{"formula": "CO/α-cristobalite SiO2(101) with 4.9 Cl nm⁻²", "case": "adsorbed without dissociation, 0.61/nm²", "xc": "r2SCAN+rVV10", "minimum non-bonding separation of adsorbate C from surface Cl [angstrom]": 3.37, "largest-magnitude change in C-O bond length on adsorption (signed) [angstrom]": 0.000}